DFT results

| crystal | symmetry | system | method | remark | Em(V_O) along the lowest-barrier path (HSE06) [eV] |
|---|---|---|---|---|---|
| La2NiCoO6 | R-3, rhombohedral | - | HSE06 (on a learned potential's structures, which DFT didn't relax again where its forces were small, with any size correction from that potential's own relaxations, and in HSE06's lattice) | - | 0.94 |
| Bi2O2Se | I4/mmm, tetragonal | - | HSE06 (on a learned potential's structures, which DFT didn't relax again where its forces were small, with any size correction from that potential's own relaxations, and in HSE06's lattice) | - | 0.41 |
| Ba3Ta4O12 | Im-3m | - | a search for hops corrected in HSE06 (with a learned potential, which alone relaxed some or all structures) | - | 2.36 |
| rutile HfO2 | P42/mnm, tetragonal | - | HSE06 (on a learned potential's structures, which DFT didn't relax again where its forces were small, with any size correction from that potential's own relaxations, and in HSE06's lattice) | - | 1.11 |
| Ba3Sn2O7 | I4/mmm | - | HSE06 (on a learned potential's structures, which DFT didn't relax again where its forces were small, with any size correction from that potential's own relaxations, and in HSE06's lattice) | here with no correction for the supercell's size | 0.75 |
| Li2FeScO4 | Imma, orthorhombic | - | a search for hops corrected in HSE06 (with a learned potential, which alone relaxed some or all structures) | here with no correction for the supercell's size | 0.93 |
| orthorhombic NaTaO3 | Pnma | ion: O, by: vacancy, directions: 1 | HSE06 (on a learned potential's structures, which DFT didn't relax again where its forces were small, with any size correction from that potential's own relaxations, and in HSE06's lattice) | here with no correction for the supercell's size | 0.50 |
| Cu2CdO4 | I41/a, tetragonal | - | a search for hops corrected in HSE06 (with a learned potential, which alone relaxed some or all structures) | - | 1.50 |
| Ti3Sn7O20 | Cmmm | - | HSE06 (on a learned potential's structures, which DFT didn't relax again where its forces were small, with any size correction from that potential's own relaxations, and in HSE06's lattice) | here with no correction for the supercell's size | 1.42 |
| La2MgTiO6 | P21/c | - | HSE06 (on a learned potential's structures, which DFT didn't relax again where its forces were small, with any size correction from that potential's own relaxations, and in HSE06's lattice) | here with no correction for the supercell's size | 0.66 |
| FeGeSbO6 | P-31c | - | HSE06 (on a learned potential's structures, which DFT didn't relax again where its forces were small, with any size correction from that potential's own relaxations, and in HSE06's lattice) | here with no correction for the supercell's size | 1.55 |
| Ba4Ti3O10 | Fmm2 | - | HSE06 (on a learned potential's structures, which DFT didn't relax again where its forces were small, with any size correction from that potential's own relaxations, and in HSE06's lattice) | here with no correction for the supercell's size | 0.64 |